Q: What does r²SCAN with spin-orbit coupling give for Ag₄AsClO₄ [No. 4]?
A: The Rashba coefficient of the conduction edge in r2SCAN is 0.03 eV Å and the valley splitting of the valence edge in r2SCAN is 0.000 meV.

Task: estimate the r²SCAN with spin-orbit coupling result for Ag₂BiI₃Te [No. 6].
Answer: Rashba coefficient of the conduction edge in r2SCAN 1.49 eV Å, share of the conduction edge's spins on one axis in r2SCAN 94 %, overall share of the conduction edge's spins on one axis in r2SCAN 94 % and valley splitting of the valence edge in r2SCAN 0.000 meV